Computed values

At the HSE06 level, Bi2O2BrCl [P4mm] shows a calculated smallest direct band-gap energy Eg,dir of 3.67 eV, a calculated electronic band gap Eg with SOC included of 2.90 eV and a calculated smallest direct gap including spin–orbit coupling (SOC) of 3.26 eV.

According to HSE06, K3ReH8 [I-42m] has a calculated smallest direct band-gap energy Eg,dir of 3.66 eV, a calculated electronic band gap Eg with SOC included of 3.57 eV and a calculated smallest direct gap including spin–orbit coupling (SOC) of 3.66 eV.

At the HSE06 level, SrCa3(CO3)4 [R32] shows a calculated smallest direct band-gap energy Eg,dir of 6.85 eV and a calculated electronic band gap Eg with SOC included of 6.85 eV.

According to HSE06, Sr2LaWO6 [C2/m] has a calculated smallest direct band-gap energy Eg,dir of 1.44 eV.